Calculated properties

We ran r2SCAN+rVV10 on Pt2SbTe [P-6m2, No. 187] and found that its density is 12.52 g/cm³, its energy above competing phases is 108 meV/atom, its cohesive energy is 4.68 eV/atom and its states at Fermi level is 0.58 per eV per atom.
We ran anisotropic Eliashberg theory in PBEsol on Li2SrAl [Fm-3m, No. 225] and found that its superconducting temperature by anisotropic Eliashberg theory is 3.3 K.
When Y3CuO6 [P-1] is calculated with r2SCANh, the formation energy is -3.08 eV/atom.
We ran linear response in PBEsol on Sc3TcAl3Ge2 [P-62m, No. 189] and found that its electron-phonon coupling λ is 0.34.
We ran HSE06 on K2Ti(BO3)2 [R-3m, No. 166] and found that its formation energy is -2.59 eV/atom.
When NdOsRhB2 [Fdd2, No. 43] is calculated with r2SCAN (remark: 4f moments left out), the magnetic moment is 0.00 μB/atom.
When Na2ScH4 [R-3m] is calculated with r2SCAN+rVV10, the density is 1.55 g/cm³, the energy above competing phases is 145 meV/atom, the cohesive energy is 2.62 eV/atom and the states at Fermi level is 0.26 per eV per atom.
We ran Boltzmann equation in r2SCAN on K2Mg(CO3)2 [R-3m, No. 166] (temperature: 300) and found that its mean lattice thermal conductivity in r2SCAN at 300 K is 2.62 W/(m K), its lattice thermal conductivity in its worst direction at 300 K by the Boltzmann equation in r2SCAN is 1.68 W/(m K), its ratio of the best direction's lattice thermal conductivity to the worst's at 300 K by the Boltzmann equation in r2SCAN is 1.83, its mean width of the phonons, as a share of their frequency, at 300 K by the Boltzmann equation in r2SCAN is 3.8 % and its share of the lattice thermal conductivity that is tunnelling between modes at 300 K by the Boltzmann equation in r2SCAN is 15 %.